Calculated properties

Calculations on the Al₂Mo₃W₃(101̄0) surface (R32, No. 155) (film thickness 6.0 Å) with DFT (PBEsol) yield a specific surface energy of 3.2 J m⁻². Calculations on Sn₄Cd₂Pb₂TeS₇ (Cm, No. 8) with DFT (PBEsol) yield a ΔE_mix vs. Imma PbCdSn₂Te₄ and Imma PbCdSn₂S₄ of 10.34 meV per atom. Calculations on the (11-20) surface of Cr3N (P6322) (11.5 Å film) with r2SCAN meta-GGA yield an average nearest-neighbour interatomic distance of 1.891 angstrom, a film thickness measured between the outermost atomic centers of 10.40 angstrom and a smallest interatomic separation of 1.839 angstrom. Calculations on an Y-on-Ti substitution (Y_{Ti}) in L12 Rh₃Ti (25% Y substitution) with DFT (PBEsol) yield a density of states N(E) averaged over approximately EF ± 0.4 eV of 0.926 states/eV per atom. Calculations on Po3Se (Im-3m) with DFT (PBEsol) yield a B0 of 57 GPa. With HSE06 hybrid DFT, we obtain for a neutral W vacancy in Nb2WSi6 (C222) (36-atom cell, from the pure elements) (remark: doubtful: it includes the strain energy of another functional's geometry) an energy of formation of 3.4 eV. Calculations on the Zn₃MgTe₄(112̄0) surface (P3m1, No. 156) (film thickness 6.5 Å) with HSE06 hybrid DFT yield an average nearest-neighbour interatomic distance of 2.626 angstrom, a film thickness measured between the outermost atomic centers of 4.923 angstrom and a smallest interatomic separation of 2.581 angstrom. With MS-PBEl, we obtain for CdGeAs₂ (Fdd2, No. 43) a volume per atom of 26 A^3/atom. Calculations on Fe3Co2PtNi6 (P3m1) with DFT (PBEsol) yield a B0 of 223 GPa. With HSE06 hybrid DFT, we obtain for the Sc₂SbTe(112̄0) surface (R3̄m, No. 166) (film thickness 8.2 Å) (remark: doubtful: it includes the strain energy of another functional's geometry) a specific surface energy of 0.9 J m⁻². Calculations on Co2NiPt2 (Amm2) with HSE06 hybrid DFT yield a net magnetic moment μ of 1.1 Bohr magnetons per atom. With DFT-LDA, we obtain for the GaMn₂W(110) surface (Fm3̄m, No. 225) (film thickness 8.3 Å) a computed electronic band gap of 0.0 eV. With DFT (PBEsol), we obtain for Al substituting for Ge in Fe2Co5Ge (Pbam) (1 in 4) (remark: doubtful: it relaxed to a cell whose proportions differ from the given one's by over 8%) a density of states N(E) averaged over approximately EF ± 0.4 eV of 1.025 states/eV per atom, an electron spin polarization in an energy window around EF of -15.11 %, a total magnetic moment per cell of 42.95 Bohr magnetons and a maximum spin magnetic moment on a single atom of 2.535 Bohr magnetons. With r2SCAN+D3(BJ)-ATM, we obtain for the Cd₂OSe(100) surface (Cmc2₁, No. 36) (film thickness 9.3 Å) an ionization energy of 5.7 eV. With r2SCAN meta-GGA, we obtain for Ru3Rh2Co7 (P3m1) (remark: doubtful) an elastic tensor component C44 of 101.6 GPa and a ν_VRH of 0.292. Calculations on the Sn₄RhLa₂(110) surface (Amm2, No. 38) (film thickness 6.5 Å) with DFT (PBEsol) yield a WF of 3.7 eV.